First-principles data

When NaYb(BH4)4 (C2/c, monoclinic) is calculated with r2SCAN shifted to the HSE06 gap, the long-wavelength refractive index is 1.50, the ε_∞ is 2.25, the refractive index at 589 nm is 1.51, the Δn(λ → ∞) is 0.008, the birefringence Δn at 589 nm is 0.009 and the Abbe number is 59. When Ta3NbRu2 (Cmmm) is calculated with r2SCAN, the bulk modulus B is 245 GPa. We ran r2SCAN on Mg2FeRh4Sn (P4/mmm, tetragonal) and found that its imaginary part of the interband dielectric function at 3 eV is 14 and its imaginary part of the interband dielectric function at 5 eV is 6.1. We ran r2SCAN on Y2PdAgGa4 (Amm2, orthorhombic) and found that its reflectance at a wavelength of 450 nm is 50 %, its reflectance at a wavelength of 550 nm is 54 %, its reflectance at a wavelength of 633 nm is 54 % and its reflectance at a wavelength of 650 nm is 55 %.